1. clean (111) surface of copper, one impact of a neutral 25 eV O atom, impacting along the normal, in-plane distances 0.71 Å and 1.90 Å from two uppermost Cu atoms, at 0 K: r2SCAN molecular dynamics (remark: not checked against measurements; the total energy wasn't well conserved; one trajectory, not a mean) exit energy of the reflected O 9.70 eV, E_out/Ein for reflected O 38.8 %